amorphous In-Ga-Zn-O (In:Ga:Zn = 2:1:2), undefected by r2SCAN ΔSCF (remark: such values missed their lab check; a learned potential made the glass) -> change in the mean binding-energy difference O 1s less Ga 2p (relative to crystalline β-Ga2O3, mean over 4 quenched samples) -0.34 eV, change in the mean binding-energy difference O 1s less Ga 2p (relative to crystalline β-Ga2O3, lowest of 4 quenched samples) -0.43 eV, change in the mean binding-energy difference O 1s less Ga 2p (relative to crystalline β-Ga2O3, highest of 4 quenched samples) -0.27 eV, 1σ spread of the change in the mean binding energy difference (O 1s − Ga 2p) across 4 quenched samples 0.07 eV, change in the mean binding-energy difference O 1s less In 3d (relative to crystalline In2O3, mean over 4 quenched samples) 0.06 eV, change in the mean binding-energy difference O 1s less In 3d (relative to crystalline In2O3, lowest of 4 quenched samples) 0.01 eV
amorphous InGaZnO4 (cooled at 270 K/ps), defect-free by HSE06 ΔSCF on r2SCAN geometries (remark: such values missed their lab check; a learned potential made the glass) -> change in the mean binding-energy difference O 1s less Ga 2p (relative to crystalline β-Ga2O3, mean over 8 quenched samples) -0.37 eV, change in the mean binding-energy difference O 1s less Ga 2p (relative to crystalline β-Ga2O3, lowest of 8 quenched samples) -0.52 eV, change in the mean binding-energy difference O 1s less Ga 2p (relative to crystalline β-Ga2O3, highest of 8 quenched samples) -0.27 eV, 1σ spread of the change in the mean binding energy difference (O 1s − Ga 2p) across 8 quenched samples 0.08 eV, change in the mean binding-energy difference O 1s less In 3d (relative to crystalline In2O3, mean over 8 quenched samples) 0.07 eV, change in the mean binding-energy difference O 1s less In 3d (relative to crystalline In2O3, lowest of 8 quenched samples) -0.03 eV